{"compound": "C₁₇H₁₈N₂OS", "space_group": "P1̄", "method": "r²SCAN+rVV10", "quadrupole coupling size (S) [MHz]": 33.8, "highest NQR line (S) [MHz]": 18.8}
{"compound": "Sr₂Ag₆ZnIn", "space_group": "C2/m", "method": "DFT (r2SCAN)", "quadrupole coupling size (Zn) [MHz]": 17.0, "highest NQR line (Zn) [MHz]": 5.00, "field gradient Vzz (In) [×10²¹ V/m²]": 8.30, "field gradient's asymmetry (In)": 0.42, "quadrupole coupling size (In) [MHz]": 155, "highest NQR line (In) [MHz]": 25.4}